Computed values

- LiBaInBi2 intermetallic (I-4m2): PET-OMat-S (machine-learned potential) lowest Γ-point phonon frequency excluding acoustic modes (imaginary reported as negative) 40.49 cm⁻¹
- Al3Bi3CdTe3Zn2 (Cm): DFT (PBEsol) volume 30.9 Å³ per atom
- MgZnSnO4 (Imma): WC ΔHf -2.00 eV atom⁻¹
- ordered Sr0.5Ca0.5S (R-3m): PET-OMAD-S (machine-learned potential) C44 43.94 GPa, Poisson's ratio (Voigt–Reuss–Hill average) 0.238, vL (polycrystal) 5.614 km/s, polycrystalline transverse sound velocity 3.292 km/s, Debye characteristic temperature from elastic data 374.5 K
- ordered Rb0.75K0.25H (Pm-3m): DFT (r2SCAN) total (electronic + ionic) dielectric constant 8.2
- Ga4PAsSb2 (R3m), at 3 GPa: hybrid DFT (HSE06) (remark: doubtful) computed energy band gap 0.21 eV
- Ag3VTe4 (P-43m): rev-vdW-DF2 ΔHf -0.14 eV atom⁻¹
- MgCdZn2O4 (magnesium cadmium zinc oxide) (Pmm2): hybrid DFT (HSE06) computed minimum direct energy gap 2.242 eV
- Li5TaO5 (lithium tantalum oxide) (C2/m): CAM-B3LYP computed minimum direct energy gap 8.769 eV
- CaHfSb2 (calcium hafnium antimonide) (R3m): optB86b-vdW N(E) within ~0.2 eV of EF 0.277 states/eV per atom, average band velocity magnitude at EF 5.624 10⁵ m/s
- WMoRu5Rh intermetallic (Amm2): SevenNet-0 (machine-learned potential) (remark: without LO-TO splitting) highest phonon wavenumber at q = 0 (without LO–TO splitting) 213 cm⁻¹
- CaSc2AlO (calcium scandium aluminum oxide) (P4/mmm): SevenNet-0 (machine-learned potential) volume 18.6 Å³ per atom